Calculated properties

## gaseous CoCl2(C2H4), name: dichloro(ethylene)cobalt
binary-encounter-Bethe (BEB) theory on G0W0 levels//ωB97X-D3(BJ) results
remark: not checked against measurements
peak electron-impact TICS: 14.9 Å²
electron energy at which the ionization cross section peaks: 80 eV

## gaseous PbMe2, name: dimethyllead
binary-encounter-Bethe (BEB) theory on Hartree-Fock orbitals with an ωB97M-V threshold results
remark: this method missed its lab check; too low, as an outer core shell is left out
peak electron-impact TICS: 10.9 Å²